| compound | case | method | result |
|---|---|---|---|
| solid Ti(C14H16Ge) (C14H16Ge has SMILES [CH3][Ge]([CH3])([C]1=CC=CC=C[CH-]1)[c-]1cccc1) | molecular crystal in the Pnma structure, primitive cell containing 4 formula units | rev-vdW-DF2 | mean Ti-C bond length 2.266 Å; mean Ti-Ge bond length 3.121 Å; shortest intermolecular C-H contact 2.65 Å; shortest intermolecular H-H contact 2.27 Å; shortest intermolecular C-C contact 3.46 Å; shortest intermolecular Ti-C contact 4.34 Å |
| solid Ti(C15H27Si)2 (C15H27Si has SMILES Cc1c(C)c([Si](C)(C)C(C)(C)C)[c-](C)c1C) | molecular solid with P21/c symmetry, 2-formula-unit primitive cell, idealized ordered version of a disordered crystal | rev-vdW-DF2 | mean Ti-C bond length 2.355 Å; shortest intermolecular C-H contact 2.58 Å; shortest intermolecular H-H contact 2.29 Å; shortest intermolecular C-C contact 3.57 Å |
| solid Ti(C17H29)(C7H7) (C17H29 has SMILES CC(C)c1c[c-](C(C)C)c(C(C)C)c1C(C)C, C7H7 has SMILES C1=CC=C[CH-]C=C1) | molecular solid, space group: P21/c, formula units per primitive cell: 4, packing: hypothetical, from the Zr analog | rev-vdW-DF2 | mean Ti-C bond length 2.279 Å; shortest intermolecular H-H contact 2.05 Å; shortest intermolecular C-H contact 2.66 Å; shortest intermolecular C-C contact 3.54 Å |